Compound & Case & Method & Remark & Longest tungsten-chlorine bond length in the adsorbate [Å] \\
\hline
WCl$_{5}$* on CH$_{3}$-precovered Si-terminated t-WSi$_{2}$(112) (4.8 CH$_{3}$ per nm²) & slab area 1.24 × 10⁻¹⁴ cm² per cell & rev-vdW-DF2 & an adsorbed state may be short-lived & 2.39 \\